First-principles data

Task: estimate the DFT (r2SCAN) result for an O atom (bonded to 2 In and 2 Zn at 2.01 to 2.16 Å) in low-density amorphous InGaZnO4 (5.53 g/cm³) (quenched structure 1, no defects) (remark: such values missed their lab check; a learned potential made the glass).
Answer: ¹⁷O QCC (C_Q) -3.71 MHz and quadrupolar asymmetry 0.70